DFT results

1. tetragonal Fe1 Nb5 [P4/mmm, no. 123], +0.8% equibiaxial strain in (001): HISS DOS within ~0.2 eV of EF 0.745 states/eV per atom, spin polarization ratio near the Fermi energy 11.94 %, largest local magnetic moment (spin contribution) 2.904 μ_B, E_strain 1.671 meV/atom, mean in-plane stress σ∥ (positive = tensile) 1.804 GPa